| compound | case | method | remark | result |
|---|---|---|---|---|
| clean rutile TiO₂(110) slab | ordered monolayer of the thiol C12H23F3S (R-SH → RS* + H*, R = 12,12,12-trifluorododecyl, H* on a surface anion), 3.92 molecules per nm², 3 per cell | optB88-vdW on rev-vdW-DF2 geometries | not checked against measurements; sensitive to the slab's thickness; not every molecule is bonded to the surface; protons moved, so the layer isn't quite the equation's product | SAM formation energy per molecule vs the unfunctionalized surface and gas-phase precursor (negative if exothermic) -2.11 eV |
| bare Rh(111) substrate | ordered monolayer of the alcohol C18H38O (R-OH → RO* + ½ H2, R = octadecyl), 4.6 molecules per nm², 2 per cell | optB88-vdW on rev-vdW-DF2 geometries | not checked against measurements | SAM formation energy per molecule vs the unfunctionalized surface and gas-phase precursor (negative if exothermic) -2.44 eV |
| pristine (101̄0) face of GaN | ordered monolayer of the phosphonic acid C7H9O3P (R-PO(OH)2 → RPO3H* + H*, R = benzyl, H* on a surface anion), 3.04 molecules per nm², 1 per cell | BEEF-vdW on rev-vdW-DF2 geometries | not checked against measurements; protons moved, so the layer isn't quite the equation's product | SAM formation energy per molecule vs the unfunctionalized surface and gas-phase precursor (negative if exothermic) -5.12 eV |
| bare Pt(111) substrate | ordered monolayer of the thiol C2H6S (R-SH → RS* + ½ H2, R = ethyl), 4.28 molecules per nm², 2 per cell | r2SCAN+rVV10 on rev-vdW-DF2 geometries | not checked against measurements | SAM formation energy per molecule vs the unfunctionalized surface and gas-phase precursor (negative if exothermic) -1.78 eV; Φ_bare 5.84 eV |
| unpassivated (0001) face of hexagonal La₂O₃ | ordered monolayer of the amine C12H27N (R-NH2 → RNH2*, R = dodecyl), 2.99 molecules per nm², 2 per cell | optB88-vdW on rev-vdW-DF2 geometries | not checked against measurements | SAM formation energy per molecule vs the unfunctionalized surface and gas-phase precursor (negative if exothermic) -2.07 eV |
| bare Ta(110) substrate | ordered monolayer of the alcohol C12H26O (R-OH → RO* + ½ H2, R = dodecyl), 3.72 molecules per nm², 2 per cell | BEEF-vdW on rev-vdW-DF2 geometries | not checked against measurements | SAM formation energy per molecule vs the unfunctionalized surface and gas-phase precursor (negative if exothermic) -2.62 eV; Φ_bare 5.02 eV |
| bare Au(111) | ordered monolayer of the carboxylic acid C13H10O2 (R-COOH → RCOO* + ½ H2, R = biphenyl-4-yl), 4.58 molecules per nm², 2 per cell | rev-vdW-DF2 | not checked against measurements; without the herringbone reconstruction | SAM formation energy per molecule vs the unfunctionalized surface and gas-phase precursor (negative if exothermic) -0.42 eV; monolayer formation energy per unit area from the uncoated surface and the gas (negative if favourable) -1.9 eV/nm²; Φ_bare 5.48 eV |
| bare Ru(0001) substrate | ordered monolayer of the phosphonic acid C7H9O3P (R-PO(OH)2 → RPO3H* + ½ H2, R = benzyl), 4.54 molecules per nm², 2 per cell | BEEF-vdW on rev-vdW-DF2 geometries | not checked against measurements | SAM formation energy per molecule vs the unfunctionalized surface and gas-phase precursor (negative if exothermic) -1.33 eV; Φ_bare 5.23 eV |
| bare monoclinic ZrO2(001) | ordered monolayer of the sulfonic acid C6H6O3S (R-SO3H → RSO3* + H*, R = phenyl, H* on a surface anion), 2.48 molecules per nm², 2 per cell | r2SCAN+rVV10 on rev-vdW-DF2 geometries | not checked against measurements; the surface may rebuild to a lower form; includes a rearrangement of the surface | SAM formation energy per molecule vs the unfunctionalized surface and gas-phase precursor (negative if exothermic) -3.35 eV |
| bare Ir(111) substrate | ordered monolayer of the thiol C6HF5S (R-SH → RS* + ½ H2, R = pentafluorophenyl), 3.14 molecules per nm², 2 per cell | r2SCAN+rVV10 on rev-vdW-DF2 geometries | not checked against measurements; a thicker slab probably binds a little more strongly; a ring has leant over, and binds through its carbons | SAM formation energy per molecule vs the unfunctionalized surface and gas-phase precursor (negative if exothermic) -2.29 eV |
| bare Ag(111) substrate | ordered monolayer of the thiol C11H25NS (R-SH → RS* + ½ H2, R = 11-aminoundecyl), 4.63 molecules per nm², 1 per cell | optB88-vdW on rev-vdW-DF2 geometries | not checked against measurements; without the metal adatoms that real thiolates bind | SAM formation energy per molecule vs the unfunctionalized surface and gas-phase precursor (negative if exothermic) -2.09 eV |
| adsorbate-free wurtzite-structure ZnO(101̄0) | ordered monolayer of the alcohol C4H10O (R-OH → RO* + H*, R = butyl, H* on a surface anion), 4.47 molecules per nm², 3 per cell | r2SCAN+rVV10 on rev-vdW-DF2 geometries | not checked against measurements; protons moved, so the layer isn't quite the equation's product | SAM formation energy per molecule vs the unfunctionalized surface and gas-phase precursor (negative if exothermic) -1.73 eV |